LDA predicts that ordered ZrAuAl0.25Ga0.75 in P-43m has a hole effective mass (harmonic mean over directions) of 0.272 m_0.

PBEsol predicts that LiCuHPS4 in P1 (remark: doubtful) has a hole effective mass (harmonic mean over directions) of 1.319 m_0.

r2SCAN predicts that Cu4Zr2Te5S in Cm (remark: doubtful: the gap is so narrow that the bands may be inverted) has a hole effective mass (harmonic mean over directions) of 0.309 m_0.

r2SCAN predicts that RbK2ReO4 in I-4 (remark: doubtful) has a hole effective mass (harmonic mean over directions) of 5.461 m_0.

PBEsol gives CsLiCd3O4 in Cm a hole effective mass (harmonic mean over directions) of 0.791 m_0, a G_VRH of 26.60 GPa, a Young's modulus (Voigt–Reuss–Hill average) of 71.27 GPa, a Hill-averaged Poisson ratio of 0.340 and a polycrystalline longitudinal sound velocity of 4.154 km s⁻¹.

rev-vdW-DF2 predicts that HfZrSnS2Se4 in Cm (remark: doubtful: the gap is so narrow that the bands may be inverted) has a hole effective mass (harmonic mean over directions) of 0.265 m_0.

TM predicts that HfSn3S4Se4 in Cm has a hole effective mass (harmonic mean over directions) of 0.545 m_0.

PBEsol+D3(BJ) gives Bi2InSbSTe5 in Pm (remark: doubtful: the gap is so narrow that the bands may be inverted) a hole effective mass (harmonic mean over directions) of 0.243 m_0.

TPSS gives Sc2In2Al3N7 in Cm (remark: doubtful) a hole effective mass (harmonic mean over directions) of 1.108 m_0.

r2SCAN predicts that Zr3Pd4P2As2 in I-42m has a hole effective mass (harmonic mean over directions) of 0.317 m_0.

AM05 gives MgSe (magnesium selenide) in Cm a hole effective mass (harmonic mean over directions) of 0.566 m_0.

PBEsol predicts that LaYTaNbO8 in C2 has a hole effective mass (harmonic mean over directions) of 1.853 m_0 and a mixing energy relative to La2TaNbO8 and Y2TaNbO8 in the C2 structure of 11.71 meV atom⁻¹.

r2SCAN gives MgPbSSe in P-6m2 a hole effective mass (harmonic mean over directions) of 0.341 m_0.

r2SCAN+rVV10 predicts that a nanosheet of ScBiSb2Se6 in Cm (layer number N = 1) has a hole effective mass (harmonic mean over directions) of 0.992 m_0.

PBEsol+D3(BJ) predicts that a nanosheet of ordered In0.875Ga0.125Se0.625S0.375 in Pm (2 monolayers) has a hole effective mass (harmonic mean over directions) of 3.256 m_0.

r2SCAN gives BaTa2O6 (barium metatantalate) in C2/m (remark: doubtful) a hole effective mass (harmonic mean over directions) of 1.321 m_0.